Simulation summary

Calculations on a Ca–Ta defect pair (Ca(Hf)–Ta(Hf)) in m-HfO2 (charge 0, spin 1/2, about C1 symmetry, nucleus: Hf with 7 O at 2.02 to 2.36 Å, 2.04 Å from the atom with the most spin) with r2SCAN on HSE06 geometries (remark: this charge is never the stable one; the isotropic part lacks core polarization) yield a ¹⁷⁷Hf Fermi contact hyperfine interaction of -23.0 MHz and a ¹⁷⁷Hf anisotropic hyperfine parameter b (A∥ = a + 2b) of -1.00 MHz. With DD-PBE0 on HSE06 geometries, we obtain for a W–vacancy defect pair (W(Hf)–V(Hf)) in ordered Hf0.5Zr0.5O2 [Pc] (polar orthorhombic phase, Hf and Zr in alternate (001) planes, charge -3, spin 1/2, about C1 symmetry, nucleus: Hf with 7 O at 2.07 to 2.21 Å, 3.75 Å from the atom with the most spin) (remark: hardly checked against measurements for such a metal; the isotropic part lacks core polarization) a ¹⁷⁷Hf Fermi contact hyperfine interaction of 2.74 MHz and a ¹⁷⁷Hf anisotropic hyperfine parameter b (A∥ = a + 2b) of 0.29 MHz. With DD-PBE0 on HSE06 geometries, we obtain for a C–Hf defect pair (C(Si)–Hf(Si)) in β-Si3N4 [P6_3/m] (charge +1, spin 1/2, about C1 symmetry, nucleus: Hf with 5 N at 1.99 to 2.78 Å, part of the defect, 3.22 Å from the atom with the most spin) (remark: the isotropic part lacks core polarization) a ¹⁷⁷Hf Fermi contact hyperfine interaction of -6.16 MHz and a ¹⁷⁷Hf anisotropic hyperfine parameter b (A∥ = a + 2b) of -0.42 MHz.